- (010) monoclinic BaAsBr surface (space group Cc), thickness t = 4.9 Å: DFT (PBEsol) (remark: doubtful: the cells may differ in a second way, such as a distortion that only some of them made, so their differences needn't come from the stated change) surface energy per unit area -0.1 J/m2
- (001) cubic Li2Pt3B surface (space group P4332), thickness t = 10.1 Å: DFT (PBEsol) surface energy per unit area 1.6 J/m2
- (010) orthorhombic Nb2AsP surface (space group Imm2), thickness t = 6.8 Å: DFT (PBEsol) surface energy per unit area 2.7 J/m2
- In2GaP2As (space group Imm2), (010) surface, 6.2 Å film: PBE+D3(BJ) (remark: doubtful: it includes the strain energy of another functional's geometry) surface energy per unit area 0.8 J/m2
- (11-20) AlN surface, thickness t = 4.7 Å: revPBE (remark: doubtful: it includes the strain energy of another functional's geometry) surface energy per unit area 2.2 J/m2
- (110) tetragonal Pt2CdZn surface (space group P4/mmm), thickness t = 8.2 Å: r2SCAN meta-GGA surface energy per unit area 1.5 J/m2
- In2CS (space group R3m), (11-20) surface, 5.8 Å film: DFT (PBE) surface energy per unit area 0.8 J/m2
- rutile SnO2 (space group P42/mnm), (001) surface, 6.5 Å film: optB86b-vdW (remark: doubtful: it includes the strain energy of another functional's geometry) surface energy per unit area 2.0 J/m2
- cuprostibite (Cu2Sb), (001)-oriented surface, thickness t = 12.3 Å: DFT (PBE) surface energy per unit area 0.5 J/m2
- (11-20) trigonal Tl2TiF6 surface (space group P-3m1), thickness t = 5.9 Å: DFT (PBEsol) surface energy per unit area 0.2 J/m2
- (110) cubic Ta2MoCo surface (space group Fm-3m), thickness t = 8.9 Å: DFT (PBEsol) (remark: doubtful: it includes the strain energy of another functional's geometry) surface energy per unit area 3.0 J/m2
- HfVO4 (space group P21), (001) surface, 9.9 Å film: DFT (PBEsol) surface energy per unit area 2.5 J/m2